Simulation summary

Calculations on UCrGa2 intermetallic in #11 with r²SCAN yield a Ga NQCC (absolute value) of 15.2 MHz and a highest nuclear quadrupole resonance frequency of gallium of 8.06 MHz.
Calculations on CuAuO2 (copper gold oxide) in #166 with r²SCAN yield an O NQCC (absolute value) of 3.93 MHz and a highest nuclear quadrupole resonance frequency of oxygen of 1.18 MHz.
With r2SCAN+U, we obtain for Co5V2O8(OH)4 in C2/m a H NQCC (absolute value) of 0.286 MHz and a highest nuclear quadrupole resonance frequency of hydrogen of 0.216 MHz.
With r²SCAN, we obtain for Cs2GdYO4 in P-3m1 a Gd NQCC (absolute value) of 611 MHz, a highest nuclear quadrupole resonance frequency of gadolinium of 306 MHz, an electric field gradient (EFG) Vzz at yttrium nuclei of 10.6 ×10²¹ V/m² and a quadrupole asymmetry parameter for yttrium of 0.00.
Calculations on Ti2VNi12Al intermetallic in #187 with r²SCAN yield a V NQCC (absolute value) of 1.76 MHz, a highest nuclear quadrupole resonance frequency of vanadium of 0.377 MHz, an electric field gradient (EFG) Vzz at aluminum nuclei of 0.39 ×10²¹ V/m², a quadrupole asymmetry parameter for aluminum of 0.00, an Al NQCC (absolute value) of 1.39 MHz and a highest nuclear quadrupole resonance frequency of aluminum of 0.418 MHz.
With r²SCAN, we obtain for Y3PdCu2 intermetallic in #65 a Cu NQCC (absolute value) of 2.80 MHz and a highest nuclear quadrupole resonance frequency of copper of 1.46 MHz.
With r2SCAN+U, we obtain for Sr2CoTeO6 in #2 a Co NQCC (absolute value) of 89.3 MHz, a highest nuclear quadrupole resonance frequency of cobalt of 19.1 MHz, an electric field gradient (EFG) Vzz at tellurium nuclei of 0.34 ×10²¹ V/m² and a quadrupole asymmetry parameter for tellurium of 0.67.
With r²SCAN, we obtain for laurionite-type Pb(OH)Br a Br NQCC (absolute value) of 35.4 MHz and a highest nuclear quadrupole resonance frequency of bromine of 18.0 MHz.
Calculations on ordered Ba0.5Sr0.5MgSn in #164 with r²SCAN yield a Sr NQCC (absolute value) of 4.79 MHz, a highest nuclear quadrupole resonance frequency of strontium of 0.799 MHz, an electric field gradient (EFG) Vzz at magnesium nuclei of 2.70 ×10²¹ V/m², a quadrupole asymmetry parameter for magnesium of 0.00, a Mg NQCC (absolute value) of 13.0 MHz and a highest nuclear quadrupole resonance frequency of magnesium of 3.89 MHz.
With r²SCAN, we obtain for Li4Yb3Ge2N6 in #12 a Ge NQCC (absolute value) of 51.6 MHz and a highest nuclear quadrupole resonance frequency of germanium of 7.98 MHz.
With r²SCAN, we obtain for CrCuGa2 in P4/mmm a Cu NQCC (absolute value) of 7.78 MHz, a highest nuclear quadrupole resonance frequency of copper of 4.17 MHz, an electric field gradient (EFG) Vzz at gallium nuclei of 5.56 ×10²¹ V/m², a quadrupole asymmetry parameter for gallium of 0.46, a Ga NQCC (absolute value) of 23.0 MHz and a highest nuclear quadrupole resonance frequency of gallium of 11.9 MHz.
With r2SCAN+U, we obtain for ZnNiFe4O8 (zinc nickel iron oxide) in #160 a Ni NQCC (absolute value) of 4.30 MHz and a highest nuclear quadrupole resonance frequency of nickel of 2.15 MHz.
With r²SCAN, we obtain for ordered Sr1.5Ca0.5ReN3 in #164 a Re NQCC (absolute value) of 2841 MHz, a highest nuclear quadrupole resonance frequency of rhenium of 852 MHz, an electric field gradient (EFG) Vzz at nitrogen nuclei of 6.25 ×10²¹ V/m², a quadrupole asymmetry parameter for nitrogen of 0.58, a N NQCC (absolute value) of 3.09 MHz and a highest nuclear quadrupole resonance frequency of nitrogen of 2.77 MHz.
Calculations on ordered Ba0.5Ca0.5Au5 in #47 with r²SCAN yield a Ca NQCC (absolute value) of 2.88 MHz and a highest nuclear quadrupole resonance frequency of calcium of 0.617 MHz.
Calculations on ordered Mg0.5Zn0.5S in #160 with r²SCAN yield a Zn NQCC (absolute value) of 1.54 MHz and a highest nuclear quadrupole resonance frequency of zinc of 0.462 MHz.
Calculations on LuCo4B4 (lutetium cobalt boride) in #137 with r²SCAN yield a Co NQCC (absolute value) of 19.3 MHz, a highest nuclear quadrupole resonance frequency of cobalt of 4.09 MHz, an electric field gradient (EFG) Vzz at boron nuclei of -0.59 ×10²¹ V/m², a quadrupole asymmetry parameter for boron of 0.45, a B NQCC (absolute value) of 0.579 MHz and a highest nuclear quadrupole resonance frequency of boron of 0.299 MHz.